Computed values

r2SCAN+rVV10 on rescaled r2SCAN geometries gives the V_Hf–F complex in cubic CHf (Fm-3m, No. 225) (remark: not checked against measurements; the lone vacancy reconstructs, with host C displaced off the lattice sites) a log₁₀(N_vac/N_host) for a trapped F fraction of 0.5 at T = 100 °C of -76.8, a log₁₀(N_vac/N_host) for a trapped F fraction of 0.5 at T = 400 °C of -42.1 and a log₁₀(N_vac/N_host) for a trapped F fraction of 0.5 at T = 800 °C of -26.1.

r2SCAN+rVV10 on rev-vdW-DF2 geometries predicts that an ordered monolayer of the phosphonic acid C11H25O4P (R-PO(OH)2 → RPO3H* + ½ H2, R = 11-hydroxyundecyl) on unmodified TiN (100) surface (areal density 3.2 nm⁻², 2-molecule supercell) (remark: not checked against measurements) has a SAM formation energy per molecule vs the unfunctionalized surface and gas-phase precursor (negative if exothermic) of -4.25 eV and a work function Φ of the uncoated substrate of 2.79 eV.

RPBE on rescaled r2SCAN geometries gives a suspended (10-10)-oriented film, 1.78 nm in thickness, of trigonal NTa2 (P-3m1, No. 164) (20 atomic planes thick, tantalum outermost on each side, initially 0.89 Å from the tantalum plane beneath, conduction along [0001] at 300 K) (remark: not checked against measurements; functionals differ widely on its moments) a Sharvin conductance per unit width with E_F shifted by -0.2 eV of 14.8 G₀/nm, a Sharvin conductance per unit width with E_F shifted by -0.1 eV of 15.9 G₀/nm, a Sharvin conductance per unit width with E_F shifted by +0.1 eV of 15.0 G₀/nm and a Sharvin conductance per unit width with E_F shifted by +0.2 eV of 15.0 G₀/nm.

ωB97M-V/SMD//B3LYP-D4 gives the aqueous cleavage of the B-O bond of B(OH)F-OSi(OH)3 (a cluster model of borosilicate glass) by HF2⁻ with NH4⁺ (explicit solvation by 3 extra waters, 1 molar etchant in preassociated form, associative channel) (remark: this method missed its lab check; no saddle was found, so a constrained structure stands in for it) an electronic energy ΔE of the third TS (rupture of the B–O bond) measured from the isolated reactants of -42.2 kJ mol⁻¹.

RPBE predicts that diffusion of the pair of substitutional B and a vacancy on Si sites along the coincidence interface of tetragonal MoSi2(110) with Ta-terminated WC-type TaN(0001) (coincidence-site match of 4:9 surface cells, θ = 0.1°, TaN strain 2.8%, 2.5%) (remark: the same calculation in r2SCAN missed its lab check; an idealized interface) has a migration barrier along [-111] of 2.36 eV, a migration barrier in the plane, perpendicular to [-111] of 2.36 eV, a lowest-direction migration energy relative to bulk of 1.81 eV and a migration barrier in the easiest direction minus the bulk's, plus the segregation energy of -0.54 eV.

rev-vdW-DF2//r2SCAN+rVV10 predicts that the etch step (*O)SiF3 + HF(g) + HF(g) → *OH + HF(g) + SiF4(g) (HF breaking the last Si-O back bond, with a second HF as the proton's relay; once the site has reacted with 2 HF) on α-quartz SiO2(10-10) at 7.6 vicinal silanol groups/nm² (cell area 1.31 nm²) (remark: r2SCAN+rVV10 missed its lab check on barriers; a higher saddle may lie on the way; the saddle covers only a later part of the step) has an activation energy E_a with respect to the adsorbed reactant state of 1.71 eV and a ΔE_TS vs. isolated reactants of 0.55 eV.

rev-vdW-DF2 predicts that the reaction Al(N(CH3)2)(Me-amd)* → Al(Me-amd)* + N(CH3)2* on Al-terminated NiAl(100) (Me-amd: N,N'-dimethylacetamidinate) has an Al-N bond length in the transition state (breaking bond) of 2.52 angstrom, a ν_imag of the transition state (magnitude, slab frozen) of 75 cm^-1 and a zero-point energy contribution to the forward activation barrier of -0.08 eV.

PBEsol on HSE06 geometries predicts that an In vacancy with added H (charge -2; 2.3 Å into the amorphous In3GaZn2O8 from the interface; nearest its centre are H at 0.8 Å, O at 1.0 Å and Zn at 1.5 Å) in a stack of all-amorphous Al2O3-on-In3GaZn2O8 stack (remark: atoms' shifts narrowly missed their lab check; one small model of the interface; includes a wider rearrangement of the stack; atoms move off their sites) has a defect-induced initial-state O 1s core-level shift for one atom 1.0 Å from the defect center of 0.55 eV, a defect-induced initial-state Zn 2p core-level shift for one atom 1.5 Å from the defect center of -0.42 eV, a defect-induced initial-state O 1s core-level shift for one atom 1.8 Å from the defect center of -0.82 eV, a defect-induced initial-state O 1s core-level shift for one atom 2.5 Å from the defect center of -0.60 eV, a defect-induced initial-state O 1s core-level shift for one atom 2.7 Å from the defect center of -0.80 eV and a defect-induced initial-state Zn 2p core-level shift for one atom 2.7 Å from the defect center of -0.48 eV.

PBEsol on rescaled r2SCAN geometries gives F at an interstitial site (F_i) in trigonal NV2 (P-31m, No. 162) (ground-state configuration, F adjacent to 6 V and 8 N, for HF reacting to give dissolved F and free H2) (remark: not checked against measurements) a solution energy without ZPE correction of 2.73 eV and a solution energy including r2SCAN zero-point energy of 2.67 eV.

PBE0-D3(BJ)//ωB97X-D3(BJ) predicts that ZrCl2F2 + HF → ZrClF3 + HCl (gas-phase protonolysis) (remark: the same calculation in ωB97M-V missed its lab check on transition metals' reaction enthalpies) has an enthalpy change from reactants to products at 298 K of -19.1 kJ mol⁻¹.

DD-PBE0 on HSE06 geometries predicts that a Si–Al defect pair (Si_Hf–Al_Si) in zircon-type HfO4Si (charge -2, spin 1/2, about C1 symmetry, nucleus: O with 2 Si at 1.65 to 1.76 Å and 1 Hf at 2.35 Å, 1.76 Å from the atom with the most spin) has an isotropic hyperfine parameter a for ¹⁷O of -87.1 MHz, an anisotropic ¹⁷O hyperfine coupling constant b (A∥ = a + 2b) of -7.76 MHz, a nuclear quadrupole coupling constant of ¹⁷O of -4.81 MHz and an atomic spin population (Voronoi partitioning) of 0.052 electrons.

r2SCAN + T-matrix and Boltzmann transport predicts that a substitutional Cu impurity at the Mg site (Cu_Mg) in periclase (MgO) (charge state q = 0, spin S = 1/2, defect density 1×10²⁰ cm⁻³) (remark: this method missed its lab check; leaves out scattering by the defect's spin or reorientation) has a ⟨τ_ph-def⁻¹⟩ at 2 THz (IFC perturbation only) of 4.7 ns⁻¹, a ⟨τ_ph-def⁻¹⟩ at 3 THz (IFC perturbation only) of 31 ns⁻¹, a ⟨τ_ph-def⁻¹⟩ at 4 THz (IFC perturbation only) of 91 ns⁻¹, a ⟨τ_ph-def⁻¹⟩ at 6 THz (IFC perturbation only) of 67 ns⁻¹, a ⟨τ_ph-def⁻¹⟩ at 8 THz (IFC perturbation only) of 35 ns⁻¹ and a ⟨τ_ph-def⁻¹⟩ at 12 THz (IFC perturbation only) of 50 ns⁻¹.